DFT results

* bond scission step c-[CH2CH2CH2CHCH]* → c-[CH2CH2CHCHCH]* + H* on the Sc/Si termination of ScSi(010) (lattice constants c < a < b): r²SCAN+rVV10//rev-vdW-DF2 (remark: the same calculation in rev-vdW-DF2 missed its lab check; the program warned about an electronic state) activation energy from the adsorbed reactant 0.73 eV, E_a,app (from the gas-phase reactant) -0.20 eV
* pristine C54-TiSi2(001), tricarbonyl(trimethylenemethane)ruthenium adsorbed on a full inhibitor layer of butanal (bound by butanal → C4H7O* + H*; 3.8 per nm²), 1.57 nm² surface unit cell, gas-phase pressure of 10 Pa: transition-state theory on rev-vdW-DF2//r²SCAN+rVV10 (remark: not checked against measurements; the inhibitors move aside, over an unknown barrier; the slab has a lower form; with estimated vibrations) log10 of the fractional coverage of physisorbed or chemisorbed intact molecules in equilibrium with the gas at 250 °C, not counting reactions -8.9
* an isolated pair of neutral Na and Tc atoms, lowest electronic state found, relative to the separate atoms: scalar-relativistic CCSD(T) (remark: not checked against measurements) interaction energy ΔE_int at 0.6 Å 517.3 eV, interaction energy ΔE_int at 0.7 Å 303.5 eV, interaction energy ΔE_int at 0.9 Å 126.0 eV, interaction energy ΔE_int at 1 Å 83.71 eV, interaction energy ΔE_int at 1.1 Å 55.70 eV, interaction energy ΔE_int at 1.2 Å 37.21 eV
* gas-phase reaction TeEt2 + NH3 → TeEt(NH2) + C2H6: transition-state theory on PBE0-D3(BJ) (remark: not checked against measurements; the barrier from the reactants' complex may be much higher) log10 of the effective first-order rate constant in s⁻¹ for 100 Pa of coreactant at 200 °C -27.1, log10 of the effective first-order rate constant in s⁻¹ for 100 Pa of coreactant at 300 °C -21.8, log10 of the effective first-order rate constant in s⁻¹ for 100 Pa of coreactant at 400 °C -18.1
* reaction CF3OCHF2(g) → CF3OCF2(g) + H(g), parent molecule: difluoromethyl trifluoromethyl ether: ωB97M-V//ωB97X-D3(BJ) (remark: not checked against measurements) dissociation energy at 0 K 4.46 eV
* tetragonal ZrO2 (P42/nmc) whose cation sites are 6.25% Gd and 3.12% Ce and whose O sites are 1.56% vacant for charge compensation, zero external stress, random alloy modelled by one Zr29Gd2CeO63 SQS: LDA (remark: the same calculation in r2SCAN+rVV10 missed its lab check) energy relative to the polar orthorhombic Pca2_1 phase -24.9 meV per formula unit
* SiO2 on Si(001) under 1.5% biaxial tension, Si dangling bond (backed by three Si, a centre of the Pb family) near the interface, 0.9 Å from interface 1 on the Si side: TASK (remark: one site in one model; the same calculation in HSE06 failed its lab check) disproportionation energy U_eff for 2 D^q → D^(q+1) + D^(q−1), q = 0 0.94 eV
* amorphous Al2O3 with 7.2 OH/nm², reaction O-[C3H9Si]* + GaMe3 → O-GaMe2* + [C3H9Si]Me (GaMe3 = trimethylgallium) at a full inhibitor layer of (dimethylamino)trimethylsilane (bound by SiMe3(NMe2) + H* → SiC3H9* + C2H7N; 2.7 per nm²), less one molecule per cell,, 1.11 nm² surface unit cell, gas-phase pressure of 10 Pa: transition-state theory on r²SCAN+rVV10 (remark: not checked against measurements; an unconfirmed saddle; one patch of a glass that a learned potential made; the slab has a lower form; with estimated vibrations) log10 of the site-normalized net reaction rate in s⁻¹ at 150 °C, with competing channels neglected -15.2, log10 of the site-normalized net reaction rate in s⁻¹ at 250 °C, with competing channels neglected -12.7, log10 of the site-normalized net reaction rate in s⁻¹ at 350 °C, with competing channels neglected -11.0
* aqueous cleavage of the Si-H bond of Si(OSiH3)3-H (a cluster model of silicon's native oxide) by water (helped by HF), explicit solvation by 3 further H2O, 1 mol dm⁻³ etchant, by an associative mechanism: ωB97M-V/C-PCM//B3LYP-D4 (remark: this method missed its lab check; the change with temperature is unreliable) log10(k_Eyring/s⁻¹) per bond at 80 °C with 1 mol/L etchant -8.1
* amorphous InGaZnO4 of low density (5.24 g/cm³), Ga atom (bonded to 4 O; 3.33 Å from the defect) at interstitial H (charge -1; as a hydroxyl; nearest metals Zn at 2.4 Å, Zn at 2.5 Å, Zn at 2.6 Å, In at 3.1 Å and Ga at 3.3 Å): HSE06 on r²SCAN geometries (remark: such values missed their lab check; a learned potential made the glass; metals trap two of the electrons, and in HSE06 such forms are almost never as stable as charge +1; includes a lasting rearrangement of the glass; the sign means little, as η is near 1) C_Q (e²qQ/h) of ⁷¹Ga -14.7 MHz
* orthorhombic HfO2 (#29), lutetium at the hafnium position (Lu_Hf), overall spin moment 2 μB when the defect charge is +1, 1 μB when it is 0: DD-r²SCAN + one-dimensional multiphonon theory with HSE06 coupling (remark: the same atoms are lower as another defect; from an extrapolated curve; near or past the s-wave limit, so it only shows fast capture; such values missed their lab check badly, and real capture can be far faster) σ_p(T = 300 K) for direct multiphonon capture of a hole at a defect of charge 0 1.9e-14 cm²
* wet chemical oxidation of the Si-Si bond in silicon (cluster model SiH2(OH)-SiF3) by aqueous HO2⁻, reactants plus 3 explicit H2O, etchant conc. 1 M, multistep oxidative route: r²SCAN-D4/SMD//B3LYP-D4 (remark: this method missed its lab check) relative Gibbs energy of the pre-reactive complex (25 °C, separated reactants as zero) -28.2 kJ mol⁻¹, ΔG_TS1 vs. isolated reactants (Si–O bond making plus 3 H transfers, T = 25 °C) -23.3 kJ mol⁻¹, Gibbs energy change on forming the intermediate (bond not yet broken) from the isolated reactants at 25 °C -67.4 kJ mol⁻¹, G_rel of TS2 (Si–O formation, Si–Si and O–O scission, 3 × H transfer, 25 °C, zero at isolated reactants) -70.7 kJ mol⁻¹, relative Gibbs energy of the post-reaction complex (25 °C, separated reactants as zero) -639.9 kJ mol⁻¹